Computed values

ordered Hf0.5Zr0.5O2 (space group Pc, no. 7), Pt substituting for Hf (Pt_Hf), polar orthorhombic phase, Hf and Zr in alternate (001) planes, charge -1, spin 1/2, about C1 symmetry, nucleus: Zr with 7 O at 2.03 to 2.28 Å, 3.22 Å from the atom with the most spin; r2SCAN on HSE06 geometries (remark: hardly checked against measurements for such a metal; the isotropic part lacks core polarization; in a test radical the isotropic part was over 25% off the all-electron value); axial hyperfine parameter b of ⁹¹Zr (defined by A∥ = a + 2b) 0.19 MHz
monoclinic zirconia, Al-H pair (Al_Zr–H_i), charge -1, spin 1/2, about C1 symmetry, nucleus: Zr with 7 O at 2.05 to 2.30 Å, 5.79 Å from the atom with the most spin; r2SCAN on HSE06 geometries (remark: hardly checked against measurements for such a metal; this charge is never the stable one; the orbital term is left out, and may be large; the isotropic part lacks core polarization; in a test radical the isotropic part was over 25% off the all-electron value); axial hyperfine parameter b of ⁹¹Zr (defined by A∥ = a + 2b) 0.44 MHz